Computed values

freestanding (101)-oriented HfO₂ thin film 8 cation layers thick, cut from the ferroelectric orthorhombic Pca2_1 phase, polar c axis, 36 Å² surface cell with 2 H₂O adsorbed per face and 1 H⁺ moved from the P+ face to the P− face by r2SCAN+rVV10 (remark: not checked against measurements) => average bond length d_avg in cation layer 7 counted from the face on the positive side of the polarization 2.133 Å, average bond length d_avg in cation layer 8 counted from the face on the positive side of the polarization 2.113 Å